[r2SCAN meta-GGA] CdBaOS (space group Cmcm), at the lattice parameters of BaZnOS (remark: without LO-TO splitting): highest optical phonon frequency at Γ = 602 cm^-1
[DFT (PBE)] β-gallium oxide (space group C2/m), +3% [010] uniaxial strain: a-axis lattice constant = 12.27 Å, unit-cell parameter b = 3.180 Å, lattice constant c = 5.892 Å, density = 5.583 g/cm³, average distance from each atom to its closest neighbor = 1.890 Å, distance from gallium to the closest atom in its first coordination shell = 1.860 Å; vs experiment: Ga2O3 (C2/m): a = 4.982, c = 13.433 Å (298 K, on the paper's own axes); unstrained Ga2O3 (β, C2/m): density 5.88 g/cm³ (X-ray density)
[DFT (PBEsol)] PtGe₂ (platinum digermanide) (space group P6/mmm): density of states N(E) averaged over approximately EF ± 0.2 eV = 0.675 states/eV per atom, mean Fermi velocity ⟨vF⟩ = 6.149 10⁵ m/s, energy difference ΔE with respect to the Pnnm phase = 592.4 meV/atom
[r2SCAN meta-GGA] zinc-blende GaAs (space group F-43m): calculated bandgap energy = 0.94 eV; vs experiment: band gap 1.43 eV (bulk)
[DFT (PBEsol)] In₃SrNaP₄ (space group P4̄3m) (remark: without LO-TO splitting): highest optical phonon frequency at Γ = 362 cm^-1
[SevenNet-l3i5 (machine-learned potential)] GaInSc₂O₆ (space group P3̄m1): c44 = 58.21 GPa, Hill-averaged Poisson ratio = 0.374, longitudinal wave velocity of the polycrystalline aggregate = 6.558 km/s, polycrystalline shear wave velocity = 2.946 km/s, Debye temperature derived from elastic moduli = 424.8 K
[PET-OMat-S (machine-learned potential)] CdSe (cadmium selenide) (space group Fm3̄m), +2.4% [111] uniaxial strain (remark: without LO-TO splitting): highest optical phonon frequency at Γ = 78 cm^-1; vs experiment: unstrained CdSe (wurtzite, P63mc): zone-centre TO phonon 169.1 cm⁻¹ (A1, Raman)
[PET-OMat-S (machine-learned potential)] CoFeLa₂O₆ (space group C2/m): arithmetic mean of the Voigt and Reuss shear moduli = 60.80 GPa, Young's modulus (Voigt–Reuss–Hill average) = 156.1 GPa, highest zone-center phonon frequency of the computed cell = 644.0 cm^-1, total energy with respect to the P1̄-ordered phase = 9.988 meV/atom, Hill-averaged Poisson ratio = 0.284, longitudinal wave velocity of the polycrystalline aggregate = 5.447 km/s